DFT results

We ran DFT-PBE on BaCuP [P63/mmc] and found that its density of states within about 0.2 eV of the Fermi energy is 0.202 states/eV per atom.